1. ordered PbS₀.₂₅Se₀.₅Te₀.₂₅ (R3m, rhombohedral): vdW-DF-cx average volume per atom 29.1 Å³ per atom
2. Zn₃InAlSeS₅ (R3, rhombohedral): DFT-PBEsol elastic tensor component C33 112.7 GPa, elastic tensor component C44 23.94 GPa, frequency of the highest optical mode at Γ in the computed cell 432.1 cm^-1, enthalpy of mixing ΔH_mix from the R3 end members Zn₃InAlSe₆ and Zn₃InAlS₆ 1.600 meV atom⁻¹, ν_H 0.279, longitudinal acoustic velocity (polycrystalline average) 4.520 km/s